DFT results

crystal  symmetry  system  functional  remark  result
WSe2  P63/mmc  N migration by the vacancy mechanism, bulk 2H, on Se's site, paired with a vacancy of Se, charge -1  r2SCAN meta-GGA  -  migration barrier in the (0 0 1) plane 2.75 eV; max. ETS over solute jumps 2.75 eV
Mg₄TeSe₂S  P-4m2  Tm-on-Mg substitution, 2g (0, 0.5, 0.61), in the defect's most favourable growth limit  r2SCAN+rVV10 with HSE06 band edges  further charges may be stable  E_form (EF at midgap) 0.47 eV
scheelite-type MoBaO₄  I4₁/a  vanadium-on-Mo substitution  r2SCAN with HSE06 band edges  -  number of unpaired electrons (q = +2) 1; number of unpaired electrons (q = +1) 0.00; number of unpaired electrons (q = 0) 1; number of unpaired electrons (q = -1) 0.00
BaBiO2Cl  Cmcm  (130) surface, ending in BiO2Cl over Ba, from the bulk band edges  r2SCAN meta-GGA  -  ionization energy 5.1 eV
(10-1)-oriented PaRb₂F₇ surface  C2/c  F termination above Rb, from the bulk band edges  r2SCAN meta-GGA  -  E_vac − E_CBM 3.3 eV
(010)-oriented Ta₃LaSr₂O₁₁ surface  Immm  a half layer of O termination above a half layer of O and Sr₂LaTa₃O₃  r2SCAN meta-GGA  -  calculated E_gap at the surface 2.25 eV
KAsF₆  R-3m  Ge-on-As substitution  HSE06 hybrid DFT  further charges may be stable  acceptor ionization energy (1-/0) 2.02 eV; (1-/0) acceptor level below the conduction band 5.94 eV
(001)-oriented In₂CdGeAs₄ surface  I-42m  a half layer of In termination above 2 As  r2SCAN+rVV10  -  γ_surf 0.9 J m-2
YAl2Ge2  P-3m1  (10-10) surface, ending in AlGe over AlGe  r2SCAN meta-GGA  -  workfunction 4.6 eV
(10-1)-oriented WCoPb₂O₆ surface  C2/m  2 O termination above O  r2SCAN+U  -  γ_surf 0.6 J m-2
monoclinic HfO2  P21/c  W on Hf's site next to a vacancy of Hf  HSE06 hybrid DFT  W_Hf–v_Hf(-4) may not be converged; W_Hf–v_Hf can rearrange into a lower defect; shallow levels aren't counted  lowest stable charge state -4 e
Ti0.25Mn0.75B2  P6/mmm  random alloy  r2SCAN meta-GGA  -  atomic volume 8 Å^3/atom
(11-20)-oriented Zn₃Ir₂NiLa₃ surface  P-62m  a half layer of Zn termination above 2 Zn and, on the other side, a half layer of Zn termination above 2 La  r2SCAN meta-GGA  -  avg. surface energy γs 1.14 J m-2; average tensile surface stress (τ11 + τ22)/2 1.1 N/m
Ca2Pt2Ga  C2/c  (001) surface, ending in half a plane of Ga over Ca  r2SCAN meta-GGA  -  γ_surf 1.1 J m-2
(110)-oriented CdCs₃Cl₅ surface  I4/mcm  a half layer of Cs₂Cl₂ termination above CsCl₂  r2SCAN+rVV10  -  γ_surf 0.3 J m-2
MgHg3Te4  P-43m  Te on Hg's site, in the growth that favours it most  r2SCAN+rVV10 with HSE06 band edges  -  defect formation energy at the valence band maximum (q = +3) 1.48 eV; defect formation energy at the valence band maximum (q = +2) 1.05 eV; defect formation energy at the valence band maximum (q = +1) 1.26 eV; defect formation energy at the valence band maximum (q = 0) 1.57 eV; defect formation energy at the valence band maximum (q = -1) 2.50 eV; defect formation energy at the valence band maximum (q = -2) 3.39 eV
(110)-oriented Ga₄Ti₂Zr surface  I4/mmm  ZrGa₂ termination above Ga  r2SCAN meta-GGA  -  workfunction 4.2 eV
(001)-oriented Sn₂Se₃ surface  Pnma  Se termination above Sn, from the bulk band edges  r2SCAN+rVV10  -  ionization energy 5.2 eV
ZrCu₂Na₂S₄  C2/m  Al-on-Zr substitution, growth conditions most conducive to defect formation  r2SCAN with HSE06 band edges  -  E_form (EF at midgap) 1.00 eV
VNbCu₆Te₈  P-42m  N-on-Te substitution, Wyckoff position 4n (0.25, 0.25, 0.37), chemical-potential limit that minimizes the defect formation energy  r2SCAN+rVV10 with HSE06 band edges  -  defect formation energy at the valence band maximum (q = 0) 2.65 eV; defect formation energy at the valence band maximum (q = -1) 2.75 eV
wurtzite GaN  P6₃mc  Li-on-Ga substitution paired with an As-on-N substitution  r2SCAN meta-GGA  As_N–Li_Ga can rearrange into a lower defect  (0/1+) donor level above the valence band 0.44 eV; acceptor ionization energy (1-/0) 0.86 eV; (2-/1-) double acceptor level above the valence band 1.69 eV
Ca2Ta2O6F  Fd-3m  (331) surface, ending in O over F and, on the other side, ending in 2 O over O  r2SCAN meta-GGA  -  average tensile surface stress (τ11 + τ22)/2 1.6 N/m
Zr₃IBr₇  P3m1  -  r2SCAN+rVV10  -  calculated Eg^dir 0.95 eV; bandgap calculated with spin–orbit coupling (SOC) 0.88 eV
ordered Mg₀.₅Cd₀.₅Te  P3m1  Ni-on-Mg substitution, growth conditions most conducive to defect formation  r2SCAN+rVV10 with HSE06 band edges  -  defect formation energy at the valence band maximum (q = +2) 1.53 eV; defect formation energy at the valence band maximum (q = +1) 0.84 eV; defect formation energy at the valence band maximum (q = 0) 0.96 eV; defect formation energy at the valence band maximum (q = -1) 2.44 eV; defect formation energy at the valence band maximum (q = -2) 5.17 eV
(110)-oriented ordered Hg₀.₇₅Zn₀.₂₅S surface  P-43m  HgZnS₂ termination above S and, on the other side, S termination above 2 Hg  r2SCAN+rVV10  -  avg. surface energy γs 0.43 J m-2; average tensile surface stress (τ11 + τ22)/2 0.2 N/m
Ga₂TeS₄  I4/m  H in an interstitial position, growth conditions most conducive to defect formation  r2SCAN+rVV10 with HSE06 band edges  further charges may be stable  defect formation energy at the valence band maximum (q = +1) 0.20 eV; defect formation energy at the valence band maximum (q = 0) 1.80 eV; defect formation energy at the valence band maximum (q = -1) 3.30 eV
(010)-oriented ZnDyCsSe₃ surface  Cmcm  Cs termination above 2 Se, from the bulk band edges  r2SCAN+rVV10  4f levels left out  E_vac − E_CBM 0.8 eV
(001)-oriented calcium ferrite-type Al₂MgO₄ surface  Pnma  O termination above O and Mg, from the bulk band edges  HSE06 hybrid DFT  -  ionization energy 8.4 eV
(01-12)-oriented IrCu₂Ba₂O₆ surface  R-3m  BaO termination above Cu  r2SCAN meta-GGA  -  workfunction 2.9 eV
Ba3SnP3  P21/c  (100) surface, ending in Ba over SnP  r2SCAN+rVV10  -  shift of the outer Ba atoms toward the vacuum, relative to the slab midplane -0.39 Å
(001)-oriented Fe₂TmSi₂ surface  I4/mmm  a half layer of Tm termination above Si  r2SCAN meta-GGA  -  workfunction 2.8 eV
BN  F-43m  Be on B's site next to O on N's site  r2SCAN meta-GGA  at or just beyond a band edge in HSE06  (2-/0) transition level above the valence band 5.42 eV